Crystal, System, Functional, Remark, Standard deviation of the (+2/-2) charge transition level above the VBM across sites [eV]
amorphous HfAl2O5, Si on O's site, DFT-HSE06, this method failed its lab check; a learned potential made the glass, 0.18